Computed values

Calculations on an Al atom (bonded to 3 C, and to O of the surface) of intact adsorbed AlEt3 on OH-terminated α-cristobalite SiO2(101) bearing 4.9 single Si–OH groups per square nanometer (adsorbed at an areal density of 0.61/nm²) with r²SCAN ΔSCF on r²SCAN+rVV10 geometries (remark: not checked against measurements) yield a binding-energy shift of the Al 2p3/2 photoelectron peak relative to the Al site with 3 Al–C bonds in the gas-phase AlEt3 precursor of -1.37 eV, an initial-state part of the Al 2p3/2 shift (relative to Al bonded to 3 C in gaseous AlEt3) of -0.64 eV and a final-state (screening) part of the Al 2p3/2 shift (relative to Al bonded to 3 C in gaseous AlEt3) of -0.73 eV.

Calculations on Li on Zn's site next to Sn on In's site in InGaZnO4 [P2/m] (Ga and Zn ordered in rows, charge 0, on the In site with 6 O at 2.17 to 2.23 Å, atom: O with 1 Li at 2.00 Å, 1 Sn at 2.05 Å and 2 In at 2.16 to 2.18 Å, 2.0 Å from the defect) with PBEsol ΔSCF on r²SCAN geometries (remark: such values missed their lab check) yield an O 1s BE shift referenced to the same crystallographic site in the pristine host of 0.00 eV and an O 1s core-level shift with respect to the site-averaged pristine bulk value of -0.24 eV.